DFT results

Crystal & Theory & Relative energy (starting structure = 0) [eV] \\
\hline
Si: silicon with 3 As added and 2 Si removed, in charge state +2, structure 24834e & PBEsol & -0.23 \\
Al2O3: α-Al2O3 with 1 N added and 3 O removed, in charge state +1, structure 61c7df & DFT-r2SCAN & -0.18 \\
HfO2: monoclinic HfO2 with 2 N and 1 O added, structure 1a75b0 & PBEsol & -3.55 \\
MgO: MgO with 1 B, 1 C and 1 H added, and 1 O removed, in charge state +2, structure c56a12 & PBEsol & -2.12 \\
WSe$_{2}$ monolayer with 3 Se removed and 1 Au, 1 F and 2 W added (configuration 649274) & PBEsol & 0.39 \\
SiO2: α-quartz with 3 Ge and 1 O added, and 3 Si removed, in charge state −2, structure a5d63d & PBEsol & -0.92 \\
GaN: the GaN(10−10) surface with 1 Mg and 1 O added, structure 3e9b0d & PBEsol & -1.24 \\
MoTe2: monolayer MoTe2 with 3 Mo added, structure 31c1c0 & PBEsol & -1.42 \\
MoS2: monolayer MoS2 with 2 C and 1 O added, and 2 S removed, structure e22684 & PBEsol & 0.03 \\
ZrO2: monoclinic ZrO2 with 1 N, 1 Ti and 1 H added, and 1 Zr removed, in charge state −2, structure ff30d3 & PBEsol & -2.07 \\
MoSe2: monolayer MoSe2 with 1 F, 2 Mo, 1 O and 2 H added, structure 6ccd2d & PBEsol & -4.78 \\
BN: monolayer hexagonal BN with 1 B, 1 F and 1 O added, and 2 N removed, structure 972642 & PBEsol & 0.65 \\
SiC: 4H-SiC with 2 C and 3 O added, in charge state −1, structure 5bd6dd & PBEsol & -5.50 \\
TiN: the TiN(001) surface with 2 Cl and 1 H added, and 1 Ti removed, structure 6094ad & PBEsol & 0.32 \\
Ge: germanium with 2 C added and 3 Ge removed, structure 9fa0d1 & DFT-r2SCAN & -0.03 \\
In2O3: In2O3 with 1 Al, 1 N and 2 H added, and 1 In removed, in charge state −1, structure 30bd1e & PBEsol & -3.46 \\